First-principles data

Calculations on bis(ethylbenzene)molybdenum adsorbed on SiOCH, modeled as methylated amorphous SiO2 with 2.8 Si-CH3 and 1.4 OH per nm² (1.45 nm² supercell) with HSE06-D3(BJ)//r2SCAN+rVV10 (remark: not checked against measurements; one patch of a glass that a learned potential made; the slab may have a lower form) yield a molecular adsorption energy (negative if bound) of -0.99 eV.